| Formula | Space group | Functional | Remark | Energy of mixing from Sr2CaAl7 and Sr2CdAl7 in the P-4m2 structure [meV/atom] |
|---|---|---|---|---|
| Sr4CaCdAl14 | I-42m | hybrid DFT (HSE06) | doubtful: it includes the strain energy of another functional's geometry | 10.26 |